1. Hf11Ru (Immm): SOGGA D(E) averaged from about 0.4 eV below to about 0.4 eV above EF 1.045 states/eV per atom
2. NaLuTe2 (R-3m): vdW-DF-cx reciprocal of the direction-averaged inverse hole effective mass 0.294 mₑ
3. In2ZrCl6 (P-31m): DFT-LDA ΔEf -1.54 eV atom⁻¹
4. CaAuCd3 (I4mm): DFT-LDA D(E) averaged from about 0.2 eV below to about 0.2 eV above EF 0.486 states/eV per atom